Computed values

When an In atom (with a share of the trapped electrons; neighbours O at 2.09, 2.16, 2.18 and 2.19 Å; nearest metal Ga at 2.88 Å; 1.9 Å from the defect) at an O vacancy (charge 0; the missing O was bonded to 2 In, 1 Ga and 1 Zn; nearest metals Ga at 1.6 Å, In at 1.9 Å, Zn at 2.0 Å, In at 2.3 Å and In at 3.6 Å) in amorphous InGaZnO4 generated with a cooling rate of 270 K/ps is calculated with HSE06 on r²SCAN geometries (remark: such values missed their lab check, which had only other elements; a learned potential made the glass), the ¹¹⁵In quadrupole coupling C_Q (eQV_zz/h) is 151 MHz and the quadrupole asymmetry parameter η is 0.81.

When an In atom (bonded to 6 O at 2.13 to 2.26 Å) in a-InGaZnO (In:Ga:Zn = 3:2:1) (no defects, quench #2) is calculated with r2SCAN meta-GGA (remark: such values missed their lab check, which had only other elements; a learned potential made the glass), the ¹¹⁵In quadrupole coupling C_Q (eQV_zz/h) is -65 MHz and the quadrupole asymmetry parameter η is 0.75.

We ran LAK on r²SCAN geometries on an In atom (bonded to 6 O; to 5 O without the defect; 3.90 Å from the defect) at an O vacancy holding one H (charge +1; as H on metal; the missing O was bonded to 1 Ga and 3 Zn; nearest metals Zn at 1.7 Å, Zn at 1.9 Å, Zn at 2.2 Å, Ga at 2.9 Å and Zn at 2.9 Å) in amorphous In-Ga-Zn oxide (In:Ga:Zn = 1:3:6) (remark: such values missed their lab check, which had only other elements; a learned potential made the glass) and found that its ¹¹⁵In quadrupole coupling C_Q (eQV_zz/h) is 205 MHz.

We ran r2SCAN meta-GGA on an In atom (bonded to 6 O at 2.07 to 2.22 Å) in a-InGaZnO (In:Ga:Zn = 1:1:2) (no defects, quench #6) (remark: such values missed their lab check, which had only other elements; a learned potential made the glass) and found that its ¹¹⁵In quadrupole coupling C_Q (eQV_zz/h) is 69 MHz and its quadrupole asymmetry parameter η is 0.41.

We ran HSE06 on r²SCAN geometries on an In atom (bonded to 6 O at 2.10 to 2.22 Å) in a-InGaZnO (In:Ga:Zn = 10:1:1) (no defects, quench #4) (remark: such values missed their lab check, which had only other elements; a learned potential made the glass) and found that its ¹¹⁵In quadrupole coupling C_Q (eQV_zz/h) is 155 MHz.

When an In atom (bonded to 5 O and 1 H; to 6 O without the defect; 1.84 Å from the defect) at an O vacancy holding one H (charge +1; as H on metal; the missing O was bonded to 3 In and 1 Zn; nearest metals Zn at 2.2 Å, In at 2.2 Å, In at 2.3 Å, In at 2.3 Å and Zn at 3.4 Å) in a-In-Zn-O (cation ratio In:Zn = 2:1) is calculated with r2SCAN meta-GGA (remark: such values missed their lab check, which had only other elements; a learned potential made the glass; the sign means little, as η is near 1), the ¹¹⁵In quadrupole coupling C_Q (eQV_zz/h) is 168 MHz and the quadrupole asymmetry parameter η is 0.92.

When an In atom (neighbours O at 2.04, 2.07, 2.07 and 2.12 Å; nearest metal Zn at 3.23 Å; 2.21 Å from the defect) at an O vacancy (charge +2; the missing O was bonded to 3 In and 1 Zn; nearest metals In at 2.2 Å, In at 2.6 Å, Zn at 2.7 Å, In at 2.7 Å and In at 3.3 Å) in a-InGaZnO (In:Ga:Zn = 2:1:1) is calculated with HSE06 on r²SCAN geometries (remark: such values missed their lab check, which had only other elements; a learned potential made the glass; includes a lasting rearrangement of the glass), the ¹¹⁵In quadrupole coupling C_Q (eQV_zz/h) is 313 MHz and the quadrupole asymmetry parameter η is 0.27.

When an In atom (bonded to 5 O at 2.08 to 2.19 Å) in a-In-Ga-O (cation ratio In:Ga = 3:1) (no defects, quench #1) is calculated with r²SCAN with semicore states (remark: such values missed their lab check, which had only other elements; a learned potential made the glass), the ¹¹⁵In quadrupole coupling C_Q (eQV_zz/h) is -173 MHz.

When an In atom (bonded to 6 O; 3.30 Å from the defect) at an O vacancy holding two H (charge 0; as two H on metals; the missing O was bonded to 1 In and 2 Zn; nearest metals Zn at 2.2 Å, In at 2.2 Å, Zn at 2.4 Å, In at 2.9 Å and Zn at 3.2 Å) in a-InGaZnO (In:Ga:Zn = 2:1:3) is calculated with HSE06 on r²SCAN geometries (remark: such values missed their lab check, which had only other elements; a learned potential made the glass), the ¹¹⁵In quadrupole coupling C_Q (eQV_zz/h) is -157 MHz.

When an In atom (bonded to 5 O; to 6 O without the defect; 2.31 Å from the defect) at an O vacancy (charge 0; the missing O was bonded to 3 In and 1 Zn; nearest metals Zn at 1.9 Å, In at 2.0 Å, In at 2.1 Å, In at 2.3 Å and In at 3.7 Å) in a-InGaZnO (In:Ga:Zn = 4:1:1) is calculated with LAK on r²SCAN geometries (remark: such values missed their lab check, which had only other elements; a learned potential made the glass; it may ionize in a larger cell), the ¹¹⁵In quadrupole coupling C_Q (eQV_zz/h) is -185 MHz.

When an In atom (bonded to 6 O; 3.73 Å from the defect) at an O vacancy holding one H (charge -1; as H on metal; the missing O was bonded to 1 In and 2 Ga; nearest metals Ga at 1.9 Å, Ga at 2.0 Å, In at 2.2 Å, In at 3.1 Å and Ga at 3.2 Å) in a-In-Ga-O (cation ratio In:Ga = 1:1) is calculated with HSE06 on r²SCAN geometries (remark: such values missed their lab check, which had only other elements; a learned potential made the glass; it may ionize in a larger cell; metals trap two of the electrons, and in HSE06 such forms are almost never as stable as charge +1), the ¹¹⁵In quadrupole coupling C_Q (eQV_zz/h) is -169 MHz.

When an In atom (bonded to 6 O at 2.12 to 2.32 Å) in a-InGaZnO (In:Ga:Zn = 3:1:1) (no defects, quench #2) is calculated with r²SCAN with semicore states (remark: such values missed their lab check, which had only other elements; a learned potential made the glass), the ¹¹⁵In quadrupole coupling C_Q (eQV_zz/h) is -207 MHz.

When an In atom (bonded to 5 O; to 6 O without the defect; 2.42 Å from the defect) at an O vacancy (charge +2; the missing O was bonded to 3 In and 1 Zn; nearest metals Zn at 1.9 Å, In at 2.3 Å, In at 2.4 Å, In at 2.6 Å and In at 3.4 Å) in a-InGaZnO (In:Ga:Zn = 3:1:2) is calculated with HSE06 on r²SCAN geometries (remark: such values missed their lab check, which had only other elements; a learned potential made the glass; includes a lasting rearrangement of the glass; the sign means little, as η is near 1), the ¹¹⁵In quadrupole coupling C_Q (eQV_zz/h) is 210 MHz.

We ran r2SCAN meta-GGA on an In atom (bonded to 5 O at 2.07 to 2.32 Å) (the higher in coupling of 2 such) in am-In2O3 (no defects, quench #2) (remark: such values missed their lab check, which had only other elements; a learned potential made the glass; the sign means little, as η is near 1) and found that its ¹¹⁵In quadrupole coupling C_Q (eQV_zz/h) is 203 MHz and its quadrupole asymmetry parameter η is 0.91.

We ran HSE06 on r²SCAN geometries on an In atom (bonded to 5 O at 2.05 to 2.37 Å) in a-InGaZnO (In:Ga:Zn = 2:2:1) (no defects, quench #2) (remark: such values missed their lab check, which had only other elements; a learned potential made the glass) and found that its ¹¹⁵In quadrupole coupling C_Q (eQV_zz/h) is 298 MHz.

We ran r2SCAN meta-GGA on an In atom (bonded to 5 O at 2.06 to 2.23 Å) in a-InGaZnO (In:Ga:Zn = 2:1:2) (no defects, quench #4) (remark: such values missed their lab check, which had only other elements; a learned potential made the glass) and found that its ¹¹⁵In quadrupole coupling C_Q (eQV_zz/h) is 85 MHz and its quadrupole asymmetry parameter η is 0.45.

We ran HSE06 on r²SCAN geometries on an In atom (bonded to 4 O and 1 H; to 5 O without the defect; 1.93 Å from the defect) at an O vacancy holding one H (charge +1; as H on metal; the missing O was bonded to 4 In; nearest metals In at 1.9 Å, In at 2.2 Å, In at 2.5 Å, Zn at 2.9 Å and In at 2.9 Å) in amorphous In-Zn oxide (In:Zn = 1:2) (remark: such values missed their lab check, which had only other elements; a learned potential made the glass) and found that its ¹¹⁵In quadrupole coupling C_Q (eQV_zz/h) is 294 MHz.

When an In atom (bonded to 5 O; to 6 O without the defect; 2.78 Å from the defect) at an O vacancy (charge +2; the missing O was bonded to 4 In; nearest metals In at 1.8 Å, In at 2.2 Å, In at 2.2 Å, In at 2.8 Å and In at 3.6 Å) in a-InGaZnO (In:Ga:Zn = 5:1:6) is calculated with HSE06 on r²SCAN geometries (remark: such values missed their lab check, which had only other elements; a learned potential made the glass; includes a lasting rearrangement of the glass), the ¹¹⁵In quadrupole coupling C_Q (eQV_zz/h) is 259 MHz.

When an In atom (bonded to 6 O; 3.80 Å from the defect) at an O vacancy holding one H (charge +1; as H on metal; the missing O was bonded to 2 In and 1 Zn; nearest metals In at 2.0 Å, Zn at 2.1 Å, In at 2.1 Å, Ga at 3.5 Å and In at 3.5 Å) in a-InGaZnO (In:Ga:Zn = 4:2:3) is calculated with r2SCAN meta-GGA (remark: such values missed their lab check, which had only other elements; a learned potential made the glass), the ¹¹⁵In quadrupole coupling C_Q (eQV_zz/h) is -107 MHz and the quadrupole asymmetry parameter η is 0.03.

When an In atom (bonded to 6 O; 3.58 Å from the defect) at an O vacancy (charge 0; the missing O was bonded to 2 In, 1 Ga and 1 Zn; nearest metals Ga at 1.8 Å, In at 2.1 Å, In at 2.1 Å, Zn at 2.5 Å and Ga at 3.5 Å) in a-InGaZnO (In:Ga:Zn = 5:1:3) is calculated with HSE06 on r²SCAN geometries (remark: such values missed their lab check, which had only other elements; a learned potential made the glass; the sign means little, as η is near 1), the ¹¹⁵In quadrupole coupling C_Q (eQV_zz/h) is -77 MHz.